With DFT (r2SCAN), we obtain for monoclinic Pb2Cd2S3Te (space group Pm) (uniaxial [010] strain of +3%) a lowest optical phonon at the zone centre (negative if imaginary) of 24.08 cm⁻¹, a mean electronic relative permittivity of 7.723 and a long-wavelength refractive index (mean over directions) of 2.779. Calculations on rhombohedral Ba2LaNbO6 (space group R-3) with DFT (r2SCAN) yield a lowest optical phonon at the zone centre (negative if imaginary) of 31.13 cm⁻¹, a mean electronic relative permittivity of 4.487, a long-wavelength refractive index (mean over directions) of 2.118 and a birefringence (extraordinary less ordinary index) of -0.025. Calculations on orthorhombic V2Zn5Pt (space group C222) with DFT-PBEsol yield a lowest optical phonon at the zone centre (negative if imaginary) of 48.99 cm⁻¹. Calculations on orthorhombic MgPd5 (space group Cmmm) (+1.2% equibiaxial strain in (001)) with hybrid DFT (HSE06) yield a lowest optical phonon at the zone centre (negative if imaginary) of 112.7 cm⁻¹.